{"compound": "HfZrO4", "space_group": "P-1", "system": "F on O's site, an ordered alloy, on the 2i site with 1 Hf + 2 Zr + 1 O neighbours at a mean 2.20 Å", "method": "DFT (r2SCAN)", "distance from the F atom to its nearest neighbour, Hf (charge 0) [Å]": 2.15, "displacement of the F atom from the lattice site (charge 0) [Å]": 0.05}
{"compound": "m-HfO₂", "system": "F substituting for O (FO), 4e Wyckoff site with mixed coordination by hafnium (3) and oxygen (1), ⟨d⟩ = 2.19 Å over all neighbours", "method": "hybrid DFT (HSE06)", "distance from the F atom to its nearest neighbour, Hf (charge 0) [Å]": 2.18, "displacement of the F atom from the lattice site (charge 0) [Å]": 0.06, "distance from the F atom to its nearest neighbour, Hf (charge -1) [Å]": 2.11, "displacement of the F atom from the lattice site (charge -1) [Å]": 0.27}